Simulation summary

| Crystal | Case | Method | Remark | Result |
|---|---|---|---|---|
| P-substituted SnO2 (P42/mnm, Sn-site dopant fraction x = 4.17%, N_P = 1.1×10²¹ cm⁻³) | periodic array of neutral dopants, at the undoped r2SCAN lattice, site symmetry mmm | r2SCAN meta-GGA | not checked against measurements | average distance from P to its nearest neighbors 1.784 angstrom; shortest bond length around P 1.771 angstrom; maximum P–ligand bond length 1.811 angstrom; P displacement from the substitutional site 0.00 angstrom; mean radius R1 of the replaced atom's first coordination shell in the dopant-free host 2.064 angstrom |
| 4H-SiC (space group P6₃mc) with 1.56% of the Si atoms replaced by P (7.6×10²⁰ cm⁻³) | periodic array of neutral dopants, site beside 4 C (quasi-cubic), at the undoped r2SCAN lattice, site symmetry 3m | r2SCAN meta-GGA | not checked against measurements; another form is close in energy, and other methods may prefer it | average distance from P to its nearest neighbors 1.823 angstrom; shortest bond length around P 1.822 angstrom; maximum P–ligand bond length 1.825 angstrom; P displacement from the substitutional site 0.00 angstrom; mean radius R1 of the replaced atom's first coordination shell in the dopant-free host 1.885 angstrom; mean lattice strain Δa/a on cell relaxation -0.047 % |